Calculated properties

* amorphous InGaZnO4 with a low mass density of 5.53 g cm⁻³, O atom (neighbours Ga at 1.82 Å (which has 4 O), Ga at 1.86 Å (5 O), Zn at 2.07 Å (5 O)), quenched structure 2, no defects, broadening of 1 eV, energy axis shifted so the ZnO peak matches experiment: LAK with a full core hole on r2SCAN geometries (remark: not checked against measurements; a learned potential made the glass) oxygen K-edge photoabsorption cross section at peak 1 of 2 1.13 Mb, absolute height of the 2nd of 2 peaks in the oxygen K-edge absorption spectrum 0.47 Mb